Task: estimate the r²SCAN result for Sc2MgCu2 [P4/mbm].
Answer: shear modulus μ 21.9 GPa and modulus of elasticity 60 GPa

Task: estimate the r²SCAN result for ScMgAg [P-62m].
Answer: shear modulus μ 20 GPa and modulus of elasticity 54 GPa